Computed values

vacuum-separated ZrO2 (001) slab containing 6 cation planes and constructed from the antipolar orthorhombic structure (space group Pbca), indexed on a 10.1 × 5.3 × 5.1 Å cell, with 2 × (O replaced by 2 F) on each face per 53 Å² cell by one-shot HSE06 on r²SCAN+rVV10 orbitals and geometries (remark: not checked against measurements; the bare film is only metastable) => formation energy of the F-substituted slab from the clean slab and HF with loss of H2O, per O replaced by 2 F (negative if favourable) -2.929 eV, ΔIP vs. bare film (bulk VBM reference, mean of both surfaces) 1.21 eV
amorphous Ta2O5 with 4.7 OH groups/nm², C atom (in C7H12NOZr; bonded to H, 2 C and Zr; one of 5 alike) of the adsorbed product of the step O-Zr(C5H5)(NMe2)2* + H2O → O-Zr(C5H5)(NMe2)(OH)* + HNMe2 (earlier: ZrCp(NMe2)3 binds at O-H and loses NMe2 as HNMe2), coverage 0.79 per nm² by r²SCAN on r²SCAN+rVV10 geometries (remark: one small patch, and a learned potential made the glass; the surface is metastable, as it has a lower form; the product may have lower forms) => ground-state Bader charge of C -0.14 e, QTAIM charge of C in the presence of the core hole, including the hole's charge -1.29 e, Bader electrons gained by the adsorbate upon core-hole creation (overestimates the charge transfer) 0.11, initial-state ΔBE(C 1s) range across like atoms (max − min) 0.16 eV
short-circuited Mo(110)/ZrO2(001)/Mo(110) capacitor with a polar Pca2_1 film, 8 cation planes thick, bcc Mo strained to fit the film, abrupt single-domain model, polarization counted from cubic fluorite, with 1/2 O added for each outermost cation at its top interface, polarized toward the top interface by HSE06 band edges on the r²SCAN+rVV10 line-up (remark: this method missed its lab check) => electron SBH at the interface on the tail side of the polarization vector 1.82 eV, Schottky barrier for electrons ΦBn (P toward the contact) 1.78 eV, depth of the valence-band maximum below the electrode Fermi level (P away from the interface) 3.73 eV, hole Schottky barrier height with polarization pointing toward the interface 3.76 eV
bare Mo(110), C atom (in C8H21N2Si; bonded to N and 3 C; one of 2 alike) of reacted SiH2(NHtBu)2 (split into C8H21N2Si (on Mo) and H (on Mo)), coverage 0.65 per nm² by PBEsol ΔSCF on r²SCAN+rVV10 geometries (remark: its lab check passed, but had no case like this; other products may be lower) => C 1s core-level binding energy relative to EF (calibrated against one experimental peak) 286.36 eV
α-quartz silicon(IV) oxide, pair made of substitutional Al on the Si site and substitutional Al on the Si site, in its lowest form at each charge by HSEsol (remark: the supercell may bias an open shell's anisotropy; not checked against measurements) => linear strain dependence of the formation energy under in-plane biaxial tension on (001), defect charge +1, Fermi level pinned at the valence band edge -116 meV/%, dE_f/dε for uniaxial stress ∥ [100] (ε > 0 in tension, q = +1, EF = E_VBM, min. over orientations) -77 meV/%, maximum strain derivative of the defect formation energy over orientations, uniaxial tension along [100], charge state +1, Fermi level at the VBM -11 meV/%
α-GeSe (Pnma), Cd on Ge's site by hybrid DFT (HSE06) (remark: a charge may not be stable) => ZPL energy for hole capture by the -1 charge state 1.16 eV
polar orthorhombic HfO2 (space group Pca2_1) with 12.5% of the cations replaced by Y and 6.25% by W, stress-free, one quasi-random Hf26Y4W2O64 cell, uniform polarization reversal with oxygen crossing the cation planes, through Pbcm by DFT (r2SCAN) (remark: the same calculation in r2SCAN+rVV10 missed its lab check; real films switch at far lower fields) => forward intrinsic coercive field (maximum-slope estimate from the switching path) 22.1 MV/cm, intrinsic coercive field for backward switching, from the steepest slope of the energy path 23.6 MV/cm
β-Ga2O3 (C2/m), In on Ga's site next to interstitial Li, charge +1, on the Ga site with 6 O at 1.94 to 2.07 Å by DFT (r2SCAN) => O Bader charge (one atom, 0.6 Å from the defect center) -1.33 e, Ga Bader charge (one atom, 2.0 Å from the defect center) 1.97 e, Ga Bader charge (one atom, 2.4 Å from the defect center) 1.90 e, O Bader charge averaged over 2 atoms located 2.4 Å from the center of the defect -1.31 e, O Bader charge (one atom, 2.6 Å from the defect center) -1.30 e, O Bader charge (one atom, 3.0 Å from the defect center) -1.33 e
surface-hydroxylated m-HfO2(-111) (2.3 OH_t and 2.3 OH_br per nm²), surface Hf atom (bonded to 7 O, and to N of the adsorbate; 1.8 Å below the adsorbate-free surface's top heavy atom) beside intact adsorbed NH, coverage 0.76 per nm² by r²SCAN ΔSCF on r²SCAN+rVV10 geometries (remark: its lab check passed, but had no case like this; its calibration, in a metal, may not carry over; less sure for a transition metal in a compound) => EB(Hf 4f7/2) (adsorbate-free surface E_vac = 0, calibrated to one experimental line) 21.44 eV
O interstitial near the o-Hf0.5Zr0.5O2(100)/a-SiO2 interface, 0.8 Å into the amorphous SiO2 from interface 2, bonded to 1 O + 1 Si at charge +2, bonded to 1 Hf + 2 Si at charge -2 by TASK (remark: one site in one model; a metastable level in HSE06; not converged with the cell's size; the same calculation in HSE06 missed its lab check) => defect charge transition energy (-1/-2) above the valence band edge of orthorhombic Hf0.5Zr0.5O2 1.72 eV
aluminium nitride (AlN), Cr in an interstitial position, charge +3, 3 unpaired electrons, no free-carrier scattering, 1e20 defects/cm³, averaged over directions by HSE06 (partly with r²SCAN force constants) + T-matrix and Boltzmann transport (remark: the same calculation in r2SCAN missed its lab check on dopants that give free carriers; the defect's scattering is probably a little low; leaves out scattering by the defect's spin or reorientation) => thermal conductivity (lattice part, 200 K) 211 W/mK, thermal conductivity (lattice part, 400 K) 109 W/mK, thermal conductivity (lattice part, 600 K) 78.4 W/mK
gas-phase dissociative electron attachment e⁻ + IrMe(CO)3 → Ir(CO)3 + CH3⁻ by CCSD(T)//ωB97X-D3(BJ) (remark: not checked against measurements) => Eth (thermochemical, 0 K) 2.81 eV